Calculated properties

formula & space group & case & method & remark & isotropic ¹⁴N hfcc [MHz] & nitrogen-14 anisotropic hyperfine parameter (A∥ − a)/2 [MHz] & ¹⁴N quadrupole coupling constant e²qQ/h [MHz] & quadrupole asymmetry parameter & spin density integrated over the atom's Voronoi cell [electrons] & s-orbital spin population in the atom's PAW sphere [electrons] \\
\hline
beta-Si$_{3}$N$_{4}$ & P6$_{3}$/m & Si-site P paired with a vacant N site (P$_\text{Si}$–Va$_\text{N}$), charge -3, spin 1/2, on the N site with 3 Si at a mean 1.74 Å, about Cs symmetry, nucleus: N with 2 Si at 1.62 to 1.63 Å, 2.75 Å from the atom with the most spin & DFT-HSE06 & its atoms moved far from the named sites & 46.9 & 5.55 & -1.27 & 0.68 & 0.126 & 0.017 \\